{"compound": "monoclinic ZrO₂", "space_group": "P2₁/c", "system": "Ag substitutional on Zr (Ag_{Zr}), net spin 0 μB at charge -1 and 1 μB at charge -2", "method": "HISS", "remark": "such barriers missed their lab check, and real ones can be far lower", "classical barrier to electron trapping by the defect in charge state -1, from configuration-coordinate curves [eV]": 1.14, "electron capture barrier from Marcus theory (initial charge state -1) [eV]": 1.04}
{"compound": "OH-terminated amorphous HfO₂ (6.7 OH nm⁻²)", "system": "band of the symmetric C-H stretch of CH3 bonded to Si (3 modes per cell) at the reacting site after the step O-H* + SiMe3(NMe2) → O-SiMe3* + HNMe2, 1.2 nm² cell", "method": "rev-vdW-DF2", "remark": "one small patch, and a learned potential made the glass; the product may have lower forms", "average length of the stretching bonds [Å]": 1.104}